{"compound": "LiYCl4", "space_group": "C2/m", "method": "rVV10", "remark": "doubtful", "hole mass (harmonic mean over directions) [m_e]": 1.602}
{"compound": "Cs2PoI6", "space_group": "I4/m", "method": "MVS", "remark": "doubtful", "hole mass (harmonic mean over directions) [m_e]": 0.888}
{"compound": "ScInAl2N4", "space_group": "R3m", "method": "PBEsol", "hole mass (harmonic mean over directions) [m_e]": 0.698, "shear modulus (Hill average) [GPa]": 139.5, "Young's modulus (Hill average) [GPa]": 346.3, "elastic constant C11 [GPa]": 432.0, "elastic constant C12 [GPa]": 137.8}
{"compound": "Hf3SnS8", "space_group": "P2", "method": "r²SCAN", "hole mass (harmonic mean over directions) [m_e]": 0.406}
{"compound": "SrTiV2O8", "space_group": "P-3m1", "method": "r²SCAN", "remark": "doubtful", "hole mass (harmonic mean over directions) [m_e]": 2.081}
{"compound": "Pb5SSe4", "space_group": "C2/m", "method": "HSE06", "remark": "doubtful", "hole mass (harmonic mean over directions) [m_e]": 0.134}
{"compound": "HfZr2SiO8", "space_group": "P-42m", "method": "HSE06", "remark": "doubtful", "hole mass (harmonic mean over directions) [m_e]": 2.887}
{"compound": "GaIn2B2N5", "space_group": "Cm", "method": "PBEsol", "remark": "doubtful", "hole mass (harmonic mean over directions) [m_e]": 0.348}
{"compound": "Ba2CdCaSe4", "space_group": "P2/m", "method": "AM05", "hole mass (harmonic mean over directions) [m_e]": 0.407}
{"compound": "NaSrP", "space_group": "F-43m", "method": "LDA", "remark": "doubtful", "hole mass (harmonic mean over directions) [m_e]": 1.200}
{"compound": "K2GaCl5", "space_group": "I4mm", "method": "r²SCAN", "remark": "doubtful", "hole mass (harmonic mean over directions) [m_e]": 2.370}
{"compound": "BaAlGaB2O7", "space_group": "R3", "method": "MGGAC", "remark": "doubtful", "hole mass (harmonic mean over directions) [m_e]": 6.134}
{"compound": "Mg5SSe4", "space_group": "Immm", "method": "PBEsol+D3(BJ)", "hole mass (harmonic mean over directions) [m_e]": 0.581}
{"compound": "RbMgSbI6", "space_group": "P312", "method": "AM05", "remark": "doubtful", "hole mass (harmonic mean over directions) [m_e]": 4.444}
{"compound": "Zn5S2Te3", "space_group": "I-4m2", "method": "WC", "hole mass (harmonic mean over directions) [m_e]": 0.253}
{"compound": "Ba2SrCa3As6", "space_group": "R32", "method": "HISS", "hole mass (harmonic mean over directions) [m_e]": 0.617, "energy of mixing from BaCaAs2 and SrCaAs2 in the P-6m2 structure [meV/atom]": 6.400}